Computed values

- Si0.5Ge0.5(100), with OH on each dimer's Si and H on its Ge, on alternate sides of the row versus amorphous SiO2 with 4.1 OH per nm², initial uptake of MoOCl4 with no inhibitor, precursor partial pressure 10 Pa: transition-state theory on HSE06-D3(BJ)//r2SCAN+rVV10 (no better than guessing on published processes) (remark: r2SCAN+rVV10 missed its lab check on sticking probabilities; first steps on ideal surfaces, not a film's selectivity; one patch of a glass that a learned potential made; the slab has a lower form; this approach missed its lab check on selectivity) log10(r(hydroxylated SiGe)/r(SiO₂)) at 250 °C 1.1, log10(r(hydroxylated SiGe)/r(SiO₂)) at 400 °C 1.9, log10(r(hydroxylated SiGe)/r(SiO₂)) at 550 °C 2.4